| compound | space group | method | formation energy from the elements [eV/atom] |
|---|---|---|---|
| MgHg₄STe₂Se₂ | No. 6 | PET-MAD-S 1.6 (machine-learned potential) | -0.42 |